r²SCAN run on NaBa3SbO6 (R-3c) finished: EFG Vzz (Na) = -1.50 ×10²¹ V/m², η of the EFG at Na = 0.00, Na quadrupolar coupling constant CQ (absolute value) = 3.76 MHz, highest pure quadrupole resonance frequency of sodium = 1.88 MHz, EFG Vzz (Ba) = -12.3 ×10²¹ V/m², η of the EFG at Ba = 0.70